SrPtWO6 [P312]; DFT (LDA); electron effective mass: 2.41 m_0
PtS2 [R-3m], ultrathin sheet, 3 layers; HSEsol; electron effective mass: 0.34 m_0
Mg2VI6 [C2/m]; HSE06+D3(BJ) (remark: doubtful); electron effective mass: 0.59 m_0
Ba2SrMg3O6 [C2]; DFT-r2SCAN; electron effective mass: 0.44 m_0
ordered Si0.5Ge0.5C [Pmn21]; N12; electron effective mass: 0.38 m_0
Sr4Po3S [Pm-3m]; DFT-HSE06; electron effective mass: 0.34 m_0
Ba2Sr2Bi2S [I4/mmm]; SOGGA; electron effective mass: 0.18 m_0
Sr3CoC3P2N [Pm]; r2SCAN+rVV10; electron effective mass: 2.28 m_0
GeBiTe3 [P-31m], sheet, 1 layer; rVV10; electron effective mass: 0.11 m_0
CsHgFCl2 [P21/m]; DFT-r2SCAN; electron effective mass: 0.59 m_0
ZrTiSnS6 [R3]; HISS; electron effective mass: 0.70 m_0
Nb2O5 [Pmmn]; r2SCAN+rVV10; electron effective mass: 0.66 m_0; vs experimental value: Nb2O5 (α): electron mass = 4 m_e (oxygen-deficient, n-type, Seebeck effect)
K2TlInAu4I8 [P222]; WC (remark: doubtful); electron effective mass: 0.62 m_0
In2TeMoO8 [Cmmm]; HISS; electron effective mass: 0.92 m_0
ScIn3GaN5 [Imm2]; HISS; electron effective mass: 0.20 m_0
CsRbPdH2 [Cmcm]; DFT-PBEsol; electron effective mass: 0.35 m_0
CsTl2NbTe4 [I-42m]; r2SCAN+SOC (remark: doubtful); electron effective mass: 2.13 m_0
Mg2Cd4S2TeSe3 [C2]; DFT-r2SCAN; electron effective mass: 0.26 m_0
Al2MoO6 [P42/mnm]; LAK; electron effective mass: 1.08 m_0
BaBi2O4 [R-3m], ultrathin sheet, 1 layer; rVV10; electron effective mass: 2.31 m_0
In5AlAs2P4 [P1]; DFT-PBEsol; electron effective mass: 0.06 m_0
AsSeCl [P3m1]; HSE06+D3(BJ); electron effective mass: 0.27 m_0
HgSe [Pnma], sheet, 1 layer; HISS; electron effective mass: 0.33 m_0
ScIn2AlGaN5 [Cm]; DFT-r2SCAN; electron effective mass: 0.24 m_0